Computed values

crystal & symmetry & theory & remark & result & measured \\
\hline
Zn2Ru2O5 & C2/m & r2SCAN meta-GGA & - & max. atomic moment 0.64 Bohr magnetons; saturation magnetic polarisation Js 0.00 T; energy advantage of parallel spin alignment over the best alternative arrangement -3 meV per magnetic atom & - \\
FeV2O4 & Fd-3m & r²SCAN+U+rVV10 & - & max. atomic moment 3.31 Bohr magnetons; saturation magnetic polarisation Js 0.00 T; energy advantage of parallel spin alignment over the best alternative arrangement -46 meV per magnetic atom & saturation moment per atom = 0.279 μB (spinel, 4.2 K) \\
orthorhombic Co5Pt2Ga & No. 38 & r2SCAN meta-GGA & - & max. atomic moment 2.11 Bohr magnetons; saturation magnetic polarisation Js 1.14 T; absolute spin polarisation at the Fermi level 57 %; energy advantage of parallel spin alignment over the best alternative arrangement 84 meV per magnetic atom & - \\
tetragonal Mn7Ga3Al2 & No. 123 & r2SCAN meta-GGA & - & max. atomic moment 3.80 Bohr magnetons; saturation magnetic polarisation Js 0.00 T; absolute spin polarisation at the Fermi level 0.00 %; energy advantage of parallel spin alignment over the best alternative arrangement -69 meV per magnetic atom & - \\
cubic Fe3Ag & No. 221 & r2SCAN meta-GGA & - & max. atomic moment 3.00 Bohr magnetons; saturation magnetic polarisation Js 1.87 T; absolute spin polarisation at the Fermi level 74 %; energy advantage of parallel spin alignment over the best alternative arrangement 114 meV per magnetic atom & - \\
orthorhombic Mn3Ni2Be20Al5 & No. 44 & r2SCAN meta-GGA & - & max. atomic moment 2.57 Bohr magnetons; saturation magnetic polarisation Js 0.00 T; absolute spin polarisation at the Fermi level 0.00 %; energy advantage of parallel spin alignment over the best alternative arrangement -65 meV per magnetic atom & - \\
rhombohedral Ca3CuOsO6 & No. 167 & r2SCAN meta-GGA & - & max. atomic moment 1.26 Bohr magnetons; saturation magnetic polarisation Js 0.00 T; energy advantage of parallel spin alignment over the best alternative arrangement -27 meV per magnetic atom & - \\
monoclinic CaFeIn3O4 & No. 12 & r2SCAN meta-GGA & the magnetic order is undecided & max. atomic moment 2.87 Bohr magnetons; saturation magnetic polarisation Js 0.24 T; absolute spin polarisation at the Fermi level 17 %; energy advantage of parallel spin alignment over the best alternative arrangement 0.0 meV per magnetic atom & - \\
Mg6Sc7Ti5S24 & P-3m1 & r2SCAN meta-GGA & the magnetic order is undecided & max. atomic moment 0.85 Bohr magnetons; saturation magnetic polarisation Js 0.07 T; absolute spin polarisation at the Fermi level 100 %; energy advantage of parallel spin alignment over the best alternative arrangement 0.0 meV per magnetic atom & - \\
monoclinic FeMoO4F & No. 15 & r2SCAN meta-GGA & - & max. atomic moment 3.91 Bohr magnetons; saturation magnetic polarisation Js 0.00 T; energy advantage of parallel spin alignment over the best alternative arrangement -104 meV per magnetic atom & - \\
hexagonal Mn6SiB2 & No. 174 & r2SCAN meta-GGA & - & max. atomic moment 3.00 Bohr magnetons; saturation magnetic polarisation Js 0.75 T; absolute spin polarisation at the Fermi level 72 %; energy advantage of parallel spin alignment over the best alternative arrangement 18 meV per magnetic atom & - \\
Nb2CoPd5 & P-4m2 & r2SCAN meta-GGA & - & max. atomic moment 1.62 Bohr magnetons; saturation magnetic polarisation Js 0.00 T; absolute spin polarisation at the Fermi level 0.00 %; energy advantage of parallel spin alignment over the best alternative arrangement -15 meV per magnetic atom & - \\